DFT results

compound  case  method  shortest Sc-B distance [Å]  deformation energy of the sheet [eV]
Sc adatom on freestanding h-BN (monolayer) with a four-atom pore, made by removing one N and its three neighbours, with each of the 6 rim atoms capped by a single H  at the saddle point for penetration through the sheet  r2SCAN+rVV10  2.55  1.62